| Formula | Space group | Case | Functional | Grain-interior phonon thermal conductivity parallel to a at 100 nm grain size [W/mK] | b-axis lattice thermal conductivity of a single 100 nm grain [W/mK] | Lattice thermal conductivity κL of an individual 100 nm crystallite along the c axis [W/mK] |
|---|---|---|---|---|---|---|
| Cu1 Hf1 Mn1 S4 | Imma | calculated at 300 K | r²SCAN | 2.7 | 1.9 | 1.5 |
| ordered Sr₀.₇₅Ca₀.₂₅S | Cmmm | calculated at 600 K | r2SCAN+rVV10 | 2.6 | 2.4 | 3.1 |
| LiCaAs | Pnma | at 300 K | r²SCAN | 4.2 | 4.7 | 3.1 |
| Ba2AgTeO6 | I4/m | at 300 K | r²SCAN | 2.3 | 2.3 | 1.3 |